First-principles data

m-zirconium oxide, H interstitial defect complexed with Zr-site Y, charge +1, spin 1/2, about C1 symmetry, nucleus: Zr with 7 O at 2.08 to 2.19 Å, 2.08 Å from the atom with the most spin by PBEsol on HSE06 geometries (remark: a lower, rearranged state exists; the isotropic part is numerically unsure by about 3 MHz; the isotropic part lacks core polarization) → isotropic ⁹¹Zr HFCC 9.55 MHz